DFT results

| Compound | Space group | Theory | Bare intraband plasma frequency ħω_p [eV] | Energy of the lowest plasmon mode [eV] | αs (opaque sample) [%] | Visible transmittance T_vis at a film thickness of 10 nm [%] | Absorptive part ε2 of the interband dielectric function averaged from 800 to 2500 nm |
|---|---|---|---|---|---|---|---|
| Ir4Sr3Ge4 | I-43m | r2SCAN | 2.17 | 13.73 | 53 | 36 | 25 |